adsorbed CH3CH(CH2)CH3 on Al/Cu-terminated η2-CuAl(001), axes b < c < a (surface cell area 1.23 nm²) was studied in RPBE//rev-vdW-DF2 (remark: not checked against measurements), where its mean reaction energy per adsorbate for forming the adlayer from CH4(g) and H2(g), at 0.8 nm⁻² equals 2.86 eV, its mean reaction energy per adsorbate for forming the adlayer from CH4(g) and H2(g), at 1.6 nm⁻² equals 2.90 eV, its mean reaction energy per adsorbate for forming the adlayer from CH4(g) and H2(g), at 2.4 nm⁻² equals 2.96 eV, its mean reaction energy per adsorbate for forming the adlayer from CH4(g) and H2(g), at 3.2 nm⁻² equals 3.01 eV, its mean reaction energy per adsorbate for forming the adlayer from CH4(g) and H2(g), at 4.1 nm⁻² equals 3.19 eV and its mean reaction energy per adsorbate for forming the adlayer from CH4(g) and H2(g), at 4.9 nm⁻² equals 3.64 eV.
an adlayer of Me-amd on Al/Cu-terminated θ-CuAl2(101) (1.41 nm² cell, Me-amd: N,N'-dimethylacetamidinate) was studied in RPBE//rev-vdW-DF2 (remark: not checked against measurements), where its average formation energy ΔE_form per adsorbed species at 0.7 adsorbates/nm², with gaseous CH4, NH3 and H2 as references equals 4.65 eV, its average formation energy ΔE_form per adsorbed species at 1.4 adsorbates/nm², with gaseous CH4, NH3 and H2 as references equals 4.73 eV and its average formation energy ΔE_form per adsorbed species at 4.3 adsorbates/nm², with gaseous CH4, NH3 and H2 as references equals 6.19 eV.